Simulation summary

Crystal & Case & Theory & Remark & Vertical +2-to-+1 level measured from the valence band maximum of 4H-SiC [eV] & E(q = +1, geometry of q = +2) − E(q = +1, relaxed geometry) [eV] & ΔQ = (Σ mi ΔR_i²)^½ between charge states +2 and +1 [amu^½ Å] \\
\hline
C on Si's site near the interface of nitrided SiO2 on 4H-SiC(11-20) & 0.9 Å into the 4H-SiC from interface 1, at a site bonded to 1 C + 2 N + 1 O & HSE06 hybrid DFT & one site in one model; one charge is only metastable; this method missed its lab check & -0.11 & 0.32 & 1.0 \\